Computed values

Within dielectric-dependent r²SCAN hybrid on r²SCAN geometries, As on an interstitial site at the Shockley partial with a 90° angle between Burgers vector and dislocation line in Si in #227 (Burgers vector 1/6⟨112⟩, line along ⟨110⟩, glide plane (111), core structure: glide set, with the double-period reconstruction, one defect per 15.4 Å of line) (remark: the same calculation in r2SCAN missed its lab check; the core shifts or is rebuilt, so it depends on the defects' spacing) is found to have a binding energy to the dislocation (positive if they attract, charge 0) of 3.03 eV.
Within RPBE//rev-vdW-DF2, the reaction Ir(C2H4)2(acac)* → Ir(C2H4)(acac)* + C2H4* on Ir(211) precovered with 7.7 CO per nm² (1.82 nm² cell, acac: acetylacetonate) (remark: DFT didn't follow the whole path; the clean surface's value is doubtful; it binds differently on the clean surface) is found to have an energy of the transition state less that on the clean surface, both relative to the gas of 5.10 eV.
An ordered monolayer of the phosphonic acid C7H9O3P (R-PO(OH)2 → RPO3H* + H*, R = benzyl, H* on a surface anion) on (001) face of bare monoclinic HfO2 (3.79 molecules per nm², 2 per cell) was studied in optB88-vdW on rev-vdW-DF2 geometries (remark: this kind of calculation missed its lab check; such changes were mostly too negative; the surface may rebuild to a lower form; includes a rearrangement of the surface), where its change in work function on coating (the step in the vacuum level, with no band bending) equals -1.52 eV.
the aqueous cleavage of the In-O bond of In(OH)2(H2O)-OSn(OH)3 (a cluster model of an oxide of In, Ga, Zn or Sn, such as IGZO or ITO) by oxalic acid (3 further explicit waters, etchant at 1 mol/L, a path on which the metal first binds the new group) was studied in ωB97M-V/SMD//B3LYP-D4 (remark: this method missed its lab check; includes the metal's uptake of water; the metal may hold too few waters; forms with a further bridge, which can be much lower, were left out), where its electronic energy of the reactant complex relative to the separated reactants equals -152.0 kJ/mol, its electronic energy of the first transition state relative to the separated reactants (In-O forms) equals -117.4 kJ/mol, its electronic energy of the first intermediate relative to the separated reactants (with the bond whole and a new group other than water on the metal) equals -215.7 kJ/mol, its electronic energy of the second intermediate relative to the separated reactants (with the bond whole and a new group other than water on the metal) equals -231.9 kJ/mol and its electronic energy of the product complex relative to the separated reactants equals -132.8 kJ/mol.